* O vacancy near the interface of HfO2/SiO2 on Si(001) (model 2), in amorphous HfO<sub>2</sub>, 2.0 Å away from interface 3, which is the second interface between SiO<sub>2</sub> and HfO<sub>2</sub>, with 3 bonds to Hf: HISS (remark: one site in one model; one charge is only metastable; the defect moves or rebonds away from this site; a nearby site is lower; a lower state of another sort isn't counted; a lower structure may be missing; the same calculation in HSE06 missed its lab check) transition level above valence band of Si (+2/+1) 3.18 eV
* an O vacancy with added H near the interface of Si4O5N2 on Si(001), 1.5 Å into the amorphous Si4O5N2 from interface 1: TASK (remark: one site in one model; the passivant doesn't stay bonded at the defect; the same calculation in HSE06 missed its lab check) transition level above valence band of Si (+1/-1) 0.45 eV
* O interstitial near the Al<sub>2</sub>O<sub>3</sub>–Si(001) interface, 1.9 Å into the Si from interface 2, lower (001) face of Si against Al<sub>2</sub>O<sub>3</sub>, bonded to 2 Si at charge 0 and to 2 Si at charge -2: TASK (remark: one site in one model; a metastable level in HSE06; includes a wider rearrangement of the stack; its rebonding leaves an atom further out short of a bond; not converged with the cell's size; its depth differs with its charge; the same calculation in HSE06 missed its lab check) transition level above valence band of Si (-1/-2) 0.89 eV
* B on Si's site with added H near the interface of HfO2 on Si(001), 0.0 Å into the amorphous HfO2 from interface 1, the upper (001) face of Si against HfO2: HISS (remark: one site in one model; one charge is only metastable; the passivant doesn't stay bonded at the defect; the same calculation in HSE06 missed its lab check) transition level above valence band of Si (0/-1) 2.50 eV, transition level above valence band of Si (0/-2) 1.57 eV